{"formula": "clean Mo(110) surface", "case": "reaction Mo(CO)6 → Mo(CO)5* + CO* at a full inhibitor layer of hexanethiol (bound by HexSH → C6H13S* + ½ H2; 5.9 per nm²), 1.54 nm² supercell, gas pressure 10 Pa", "xc": "transition-state theory on rev-vdW-DF2//r²SCAN+rVV10", "remark": "not checked against measurements; a structure isn't fully relaxed; from a constrained structure, not a true saddle; the inhibitors move aside, over an unknown barrier; the top may be a constrained point on the way into the layer; with estimated vibrations", "Arrhenius Ea of the reaction from the adsorbed state at 250 °C [eV]": 5.36, "log10(k/s⁻¹) from the adsorbed state at 250 °C": -39.6, "decadic logarithm of the reaction probability per incident molecule at 250 °C": -54.2}
{"formula": "amorphous HfO2 with 6.7×10¹⁴ OH/cm²", "case": "reaction O-H* + Hf(NMe2)4 → O-Hf(NMe2)3* + HNMe2 (Hf(NMe2)4 = tetrakis(dimethylamido)hafnium) at a full inhibitor layer of dichlorodimethylsilane (bound by SiMe2Cl2 + H* → SiC2H6Cl* + HCl; 3.3 per nm²), less one molecule per cell,, lateral cell area: 1.19 nm²", "xc": "ωB97M-V//r²SCAN+rVV10", "remark": "not checked against measurements; one patch of a glass that a learned potential made; the top may be a constrained point on the way into the layer", "saddle-point energy relative to the isolated reactants [eV]": -0.54, "activation barrier from the adsorbed state [eV]": 0.34, "shift of the transition-state energy by the inhibitor, inhibited less uninhibited surface, each at its best site [eV]": 1.59}
{"formula": "pristine (100) surface of TiN", "case": "reaction [C3H3N2]* + Ru(EtCp)2 → EtCp* + [C3H3N2]Ru(EtCp)* (Ru(EtCp)2 = bis(ethylcyclopentadienyl)ruthenium) at a full inhibitor layer of imidazole (bound by imidazole → C3H3N2* + ½ H2; 3.9 per nm²), less one molecule per cell,, lateral cell area: 1.78 nm²", "xc": "rev-vdW-DF2//r²SCAN+rVV10", "remark": "not checked against measurements", "energy of the adsorbed products relative to the separated reactants [eV]": 0.10}
{"formula": "amorphous Al2O3 with 7.2×10¹⁴ OH/cm²", "case": "reaction [C6H5FN]* + MoCl5 → Cl* + [C6H5FN]MoCl4 at a full inhibitor layer of FC6H4NH2 (bound by FC6H4NH2 + OH* → C6H5NF* + H2O; 3.6 per nm²), lateral cell area: 1.11 nm²", "xc": "optB88-vdW//r²SCAN+rVV10", "remark": "not checked against measurements; in the adsorbed product the ligand only bridges to the surface; one patch of a glass that a learned potential made; the slab has a lower form", "energy of the adsorbed products relative to the separated reactants [eV]": 0.32}